First-principles data

r2SCAN+rVV10 run on bare Ta(110), Cl atom (bonded to 3 Ta of the surface) of the adsorbed product of the step TaCl5 → TaCl4* + Cl*, coverage 0.81 per nm² (remark: the product may have lower forms) finished: d_min(Cl_ads–Ta_surf) = 2.52 Å, d_max(Cl–Ta_surf) = 2.75 Å, height z (z = 0 at the top heavy atom of the adsorbate-free surface) = 1.8 Å